Calculated properties

Formula, Case, Theory, Remark, Result
"fluorinated monoclinic HfO2(-111), with 18.3 F per nm²", "C atom (bonded to 3 H and Si; one of 3 alike) of intact adsorbed SiMe3(NMe2), coverage 0.76 per nm²", r2SCAN on r2SCAN+rVV10 geometries, "the surface is metastable, as it has a lower form; a bond of the surface opens", Bader atomic charge q(C) in the electronic ground state -0.85 e; atoms-in-molecules (AIM) charge on C with the core vacancy present and its charge counted -1.42 e; core-hole-induced increase in the adsorbate's Bader electron count (overestimates CT) 0.06; spread of the C 1s initial-state shifts across like atoms (highest minus lowest) 0.22 eV
α-cristobalite SiO2(101) with 4.9 Q³ silanols/nm², "C atom (in C7H9O2Si; bonded to 2 C and Si) of the adsorbed product of the step O-SiPh(OMe)2* + H2O → O-SiPh(OH)(OMe)* + MeOH (earlier: SiPh(OMe)3 binds at O-H and loses OMe as MeOH), at a coverage of 0.61/nm²", r2SCAN on r2SCAN+rVV10 geometries, the product may have lower forms, Bader atomic charge q(C) in the electronic ground state -0.70 e; atoms-in-molecules (AIM) charge on C with the core vacancy present and its charge counted -1.51 e; core-hole-induced increase in the adsorbate's Bader electron count (overestimates CT) 0.07
Si(100)-(2×1) with the dangling bond of every dimer atom saturated by one F, "C atom (in CO; bonded to O, and to 2 Si of the surface) of reacted CO (inserted into a surface Si-Si bond), at a coverage of 0.85/nm²", r2SCAN on r2SCAN+rVV10 geometries, "other products may be lower; less sure, as electrons probably drifted into a level that the hole pulls down", atoms-in-molecules (AIM) charge on C with the core vacancy present and its charge counted -0.63 e; core-hole-induced increase in the adsorbate's Bader electron count (overestimates CT) 0.76
"Mo(110), with half a layer of O in threefold hollows (2×1)", "C atom (in C6H15O3Si; bonded to 2 H, O and C; one of 3 alike) of reacted Si(OEt)4 (split into C6H15O3Si (on Mo and O) and C2H5O (on Mo)), coverage 0.89 per nm²", r2SCAN on r2SCAN+rVV10 geometries, other products may be lower; the hole is probably overscreened in this small cell, atoms-in-molecules (AIM) charge on C with the core vacancy present and its charge counted -0.56 e; core-hole-induced increase in the adsorbate's Bader electron count (overestimates CT) 0.31
bare TiN(100), "C atom (bonded to 3 H and C) of intact adsorbed BuNH2, coverage 0.86 per nm²", r2SCAN on r2SCAN+rVV10 geometries, the hole is probably overscreened in this small cell, atoms-in-molecules (AIM) charge on C with the core vacancy present and its charge counted -1.17 e; core-hole-induced increase in the adsorbate's Bader electron count (overestimates CT) 0.60
bare Ru(0001) surface, "C atom (in C12H13Ru; bonded to 2 C and Ru, and to Ru of the surface) of reacted (benzene)(1,3-cyclohexadiene)ruthenium (split into C12H13Ru (on Ru) and H (on Ru)), at a coverage of 0.99/nm²", r2SCAN on r2SCAN+rVV10 geometries, other products may be lower, Bader atomic charge q(C) in the electronic ground state -0.21 e; atoms-in-molecules (AIM) charge on C with the core vacancy present and its charge counted -1.13 e; core-hole-induced increase in the adsorbate's Bader electron count (overestimates CT) 0.90
"hydroxylated α-Al2O3(0001), with 15.3 bridging OH per nm²", "C atom (in a molecule with no bond to the surface; bonded to 3 F and C; one of 2 alike) of intact adsorbed hexafluoroacetylacetone (enol), coverage 0.73 per nm²", r2SCAN on r2SCAN+rVV10 geometries, "at best metastable, as a reacted form is lower", Bader atomic charge q(C) in the electronic ground state 1.87 e; spread of the C 1s initial-state shifts across like atoms (highest minus lowest) 0.31 eV